(110)-oriented TiAs$_{2}$ surface (space group I4/mcm) by r2SCAN → surface energy per unit area 1.2 J/m^2